DFT results

compound	space group	functional	lead of the best altermagnetic order over the best other [meV per magnetic atom]
MnVO3	Cc	r²SCAN+U	-11.6
AlRuO4	P21/c	r²SCAN	-7.2
HfFeMnCaO6	P21, monoclinic	r²SCAN	-19.7
Mn2TmLaC2	P-4m2, tetragonal	r²SCAN	-66.7
perovskite VTbO3	Pnma, orthorhombic	r²SCAN	-1.1
RuMgO4	I41md, tetragonal	r²SCAN	-55.8
MnCeCl6	P42nm, tetragonal	r²SCAN+U	-1.1
Fe11O16	Cc	r²SCAN+U	-56.8
IrNiO4	P-421m, tetragonal	r²SCAN+U	-94.1
IrCo	P63/mmc, hexagonal	r²SCAN	-68.9
RuMnBaH6	Cc, monoclinic	r²SCAN	-13.3
Mo3MgO6	C2, monoclinic	r²SCAN+U	-8.5